crystal & system & method & remark & coverage-induced change in adsorption energy from the clean surface (positive if weaker) [eV] \\
\hline
adsorbed CH$_3$OH on Mo(110) with preadsorbed N(CH$_3$)$_2$ at 4.5 per nm² & 1.12 nm² cell & optB88-vdW//rev-vdW-DF2 & the same calculation in rev-vdW-DF2 missed its lab check on clean surfaces; it binds differently on the clean surface & 0.49 \\
CH2CH2OH adsorbed on Ir(111) precovered with 1.9 (EtCp) per nm² & 1.61 nm² cell & optB88-vdW//rev-vdW-DF2 & the same calculation in rev-vdW-DF2 missed its lab check on clean surfaces; the clean surface's cell may differ in width & 0.17 \\
C2H5 adsorbed on Rh(111) precovered with 1.9 (Cp) per nm² & 1.57 nm² cell & r²SCAN+rVV10//rev-vdW-DF2 & the same calculation in rev-vdW-DF2 missed its lab check on clean surfaces; the slab's lower magnetic state isn't used; the clean surface's cell may differ in width & 0.06 \\
C$_2$H$_5$ coadsorbed with EtCp on Ru(0001) (EtCp preadsorbed at 1.9 nm⁻²) & 1.59 nm² cell & optB88-vdW//rev-vdW-DF2 & the same calculation in rev-vdW-DF2 missed its lab check on clean surfaces; the clean surface's cell may differ in width & 0.25 \\